DFT results

[DFT (r2SCAN)] monoclinic HfO2 (P21/c), Si on Hf's site, net spin 1 μB at charge +1 and 0 μB at charge 0 (remark: such barriers missed their lab check, and real ones can be far lower): classical barrier for electron capture at charge state +1 (configuration-coordinate diagram) = 1.37 eV
[DFT (r2SCAN)] Si, defect pair of an oxygen interstitial defect and a monovacancy, μ_tot(q = 0) = 0 μB, μ_tot(q = -1) = 1 μB (remark: from an extrapolated curve; such barriers missed their lab check, and real ones can be far lower): classical barrier for electron capture at charge state 0 (configuration-coordinate diagram) = 0.00 eV, classical hole capture barrier at charge -1 from the configuration coordinate diagram = 1.28 eV
[DD-r2SCAN] beta-Si3N4 (No. 176), arsenic-for-nitrogen substitution, N site surrounded by 3 Si atoms averaging 1.73 Å away, m_tot(q = +1) = 1 μB, m_tot(q = 0) = 0 μB, q = 0 not in its ground-state configuration (remark: one charge is never the lowest (negative U); such barriers missed their lab check, and real ones can be far lower): classical hole capture barrier at charge 0 from the configuration coordinate diagram = 1.80 eV, non-radiative hole-capture barrier by Marcus theory, starting from charge state 0 = 1.39 eV